First-principles data

| Compound | Case | Theory | Remark | Result |
|---|---|---|---|---|
| polar orthorhombic (Pca21) HfO2 with La on 6.25% of the cation sites and compensating vacancies on 1.56% of the O sites | clamped to the polar phase's (111) plane at -2% biaxial strain, in its own lowest orientation, one quasi-random Hf30La2O63 cell | r2SCAN+rVV10 | - | effective CN of La 6.8; average first-shell bond length of La 2.391 Å; effective CN of Hf 6.6; average first-shell bond length of Hf 2.115 Å; effective CN of O 3.3; average first-shell bond length of O 2.119 Å |
| HfO2 in the monoclinic P21/c phase with cation-site fractions of 12.5% La and 6.25% Si and a compensating O-site vacancy fraction of 3.12% | zero stress, one Hf26La4Si2O62 special quasirandom structure (SQS) | r2SCAN+rVV10 | a more distorted form of the stress-free monoclinic phase is lower | effective CN of La 6.4; average first-shell bond length of La 2.385 Å; effective CN of Hf 6.3; average first-shell bond length of Hf 2.114 Å; effective CN of Si 4.7; average first-shell bond length of Si 1.736 Å |
| tetragonal (P42/nmc) ZrO2 with La on 9.38% of the cation sites and V on 9.38% of the cation sites | stress-free, one quasi-random Zr26La3V3O64 cell | r2SCAN+rVV10 | the tetragonal cell is distorted, and is tetragonal only on average | effective CN of La 7.7; average first-shell bond length of La 2.425 Å; effective CN of Zr 6.4; average first-shell bond length of Zr 2.142 Å; effective CN of V 4.0; average first-shell bond length of V 1.750 Å |
| La-doped antipolar orthorhombic Pbca ZrO2 with 12.5% La on the cation sites and 3.12% charge-compensating O vacancies on the O sites | polar-phase (111) in-plane lattice, ε∥ = +2%, this phase in its lowest-energy epitaxial orientation, single quasirandom Zr28La4O62 supercell | r2SCAN+rVV10 | - | effective CN of La 7.1; average first-shell bond length of La 2.444 Å; effective CN of Zr 6.5; average first-shell bond length of Zr 2.154 Å; effective CN of O 3.3; average first-shell bond length of O 2.169 Å |
| polar o-Hf0.5Zr0.5O2 co-doped on the cation sublattice with La (6.25%) and Ta (6.25%) | (001) film, in-plane biaxial strain +2%, a single quasi-random Hf14Zr14La2Ta2O64 configuration | r2SCAN+rVV10 | - | effective CN of La 6.8; average first-shell bond length of La 2.394 Å; effective CN of Hf 6.4; average first-shell bond length of Hf 2.137 Å; effective CN of Zr 6.6; average first-shell bond length of Zr 2.158 Å |